Calculated properties

At the r2SCAN level, Y on Ca's site in CaF2 (space group Fm-3m) (net spin 1 μB at charge 0 and 0 μB at charge -1, in a metastable form at charge 0) (remark: one charge is never the lowest (negative U); such energies were too low in their lab check) shows an optical ionization energy (vertical) for electron detrapping from charge -1 of 2.04 eV and a vertical luminescence energy for valence-band hole capture, initial defect charge -1 of 5.99 eV. At the DD-r²SCAN level, Sc_{Hf}–V_{O} in baddeleyite-type hafnium dioxide (on O bonded to 3 Hf at 2.08 Å on average, magnetization 1 μB per cell at charge +2 and 0 μB per cell at charge +1) (remark: the host also self-traps holes; such values missed their lab check) shows a vertical hole photoionization energy of the defect in charge state +2 of 2.26 eV. At the r2SCAN level, the point defect Tc_{Si} in β-silicon nitride (space group P6₃/m, no. 176) (total spin moment of 0 μB in the -3 charge state and 1 μB in the -4 charge state, with a metastable structure in the -4 charge state) (remark: one charge is never the lowest (negative U); an unsure charge correction; one charge would lose its carrier to a band; such energies were too low in their lab check) shows an optical ionization energy (vertical) for electron detrapping from charge -4 of 1.02 eV and a vertical luminescence energy for valence-band hole capture, initial defect charge -4 of 3.97 eV. According to HISS, P on Al's site in wurtzite AlN (space group P63mc) (net spin 0 μB at charge 0 and 1 μB at charge -1) (remark: one charge is never the lowest (negative U); such values missed their lab check) has an optical ionization energy (vertical) for electron detrapping from charge -1 of 3.37 eV and a vertical luminescence energy for valence-band hole capture, initial defect charge -1 of 3.24 eV. At the HISS level, the point defect Pt_{Ti} in rutile titania (space group P4₂/mnm, no. 136) (total magnetic moment 1 μB for q = -1 and 0 μB for q = -2) (remark: the spin is unsure; a lower electronic state was found; depends on the cell's size; such values missed their lab check) shows an optical ionization energy (vertical) for electron detrapping from charge -2 of 0.77 eV. At the HISS level, As_{N}–V_{N} in wurtzite gallium(III) nitride (space group P6₃mc, no. 186) (total magnetic moment 1 μB for q = 0 and 0 μB for q = -1) (remark: such values missed their lab check) shows an optical ionization energy (vertical) for electron detrapping from charge -1 of 1.60 eV, a vertical luminescence energy for valence-band hole capture, initial defect charge -1 of 2.46 eV and a vertical hole photoionization energy of the defect in charge state 0 of 4.04 eV. At the r2SCAN level, Ga_{In}–V_{In} in bixbyite indium sesquioxide (In sites with 6 O ligands, mean bond length 2.19 Å, and 6 O ligands, mean bond length 2.19 Å, net spin moment 2 μB when the charge is +1 and 1 μB when it is 0) (remark: the same atoms are lower as another defect; the host also self-traps holes; such energies were too low in their lab check) shows a vertical hole photoionization energy of the defect in charge state +1 of 0.72 eV. At the HSE06 level, the point defect V_{N} in c-boron nitride (total magnetic moment 1 μB for q = 0 and 0 μB for q = -1) (remark: such energies were too low in their lab check) shows an optical ionization energy (vertical) for electron detrapping from charge -1 of 2.80 eV and a vertical luminescence energy for valence-band hole capture, initial defect charge -1 of 2.99 eV. According to r2SCAN, the point defect S_{O} in HfZrO₄ (HZO) (space group Pc, no. 7) (O site, 2 Hf + 2 Zr neighbours at a mean 2.19 Å, net moment 1 μB at charge +5 and 0 μB at charge +4, metastable form at charge +4) (remark: it has rearranged away from the named sites; one charge is never the lowest (negative U); an unsure charge correction; a lower structure may be missing; the host also self-traps holes; such energies were too low in their lab check) has a vertical hole photoionization energy of the defect in charge state +5 of 2.50 eV. According to HISS, the point defect Fe_{Zr} in monoclinic zirconium oxide (total magnetic moment 5 μB for q = +1 and 4 μB for q = 0) (remark: the spin is unsure; a lower electronic state was found; the host also self-traps holes; such values missed their lab check) has a vertical hole photoionization energy of the defect in charge state +1 of 2.79 eV. At the r2SCAN level, Ti on Ga's site in beta-Ga2O3 (space group C2/m) (on the Ga site with 6 O neighbours at a mean 2.00 Å, net spin 0 μB at charge +1 and 1 μB at charge 0) (remark: such energies were too low in their lab check) shows an optical ionization energy (vertical) for electron detrapping from charge 0 of 0.99 eV. According to r2SCAN, a vacancy of O in ZrSiO4 (space group I41/amd) (net spin 0 μB at charge 0 and 1 μB at charge -1) (remark: such energies were too low in their lab check) has an optical ionization energy (vertical) for electron detrapping from charge -1 of 0.91 eV and a vertical luminescence energy for valence-band hole capture, initial defect charge -1 of 4.32 eV. At the HISS level, Bi_{Si}–C_{Si} in diamond cubic silicon (total magnetic moment 0 μB for q = +1 and 1 μB for q = 0) (remark: such values missed their lab check) shows an optical ionization energy (vertical) for electron detrapping from charge 0 of 0.92 eV and a vertical luminescence energy for valence-band hole capture, initial defect charge 0 of 0.50 eV. According to DD-r²SCAN, the point defect F_{O} in alpha-beryllia (total magnetic moment 0 μB for q = +1 and 1 μB for q = 0) (remark: one charge is never the lowest (negative U); such values missed their lab check) has an optical ionization energy (vertical) for electron detrapping from charge 0 of 5.11 eV and a vertical luminescence energy for valence-band hole capture, initial defect charge 0 of 6.60 eV. At the HSE06 level, N on C's site next to O on C's site in 4H-SiC (space group P63mc) (on the hexagonal site of C and the quasi-cubic site of C, net spin 1 μB at charge 0 and 0 μB at charge -1, in a metastable form at charge 0) (remark: one charge is never the lowest (negative U); it has rearranged away from the named sites; such energies were too low in their lab check) shows an optical ionization energy (vertical) for electron detrapping from charge -1 of 1.14 eV and a vertical luminescence energy for valence-band hole capture, initial defect charge -1 of 2.00 eV. According to DD-r²SCAN, Zn_{Ga}–V_{As} in cubic gallium(III) arsenide (total magnetic moment 1 μB for q = -1 and 0 μB for q = -2) (remark: one charge is never the lowest (negative U); such values missed their lab check) has an optical ionization energy (vertical) for electron detrapping from charge -2 of 0.68 eV and a vertical luminescence energy for valence-band hole capture, initial defect charge -2 of 0.67 eV.